First-principles data

Task: estimate the rev-vdW-DF2//r2SCAN+rVV10 result for the reaction [C4H10O3P]* + Ru(tmm)(CO)3 → [C4H10O3P]Ru(tmm)(CO)2* + CO (Ru(tmm)(CO)3 = tricarbonyl(trimethylenemethane)ruthenium) at a full inhibitor layer of butylphosphonic acid (bound by BuPO3H2 + OH* → PC4H10O3* + H2O; 3.4 per nm²) on amorphous SiO2 film surface with an areal OH density of 4.1/nm² (1.45 nm² cell) (remark: not checked against measurements; an unconfirmed saddle; one patch of a glass that a learned potential made; the slab has a lower form).
Answer: ΔETS (vs. separated reactants) 1.30 eV and energy barrier with respect to the adsorbed state 1.95 eV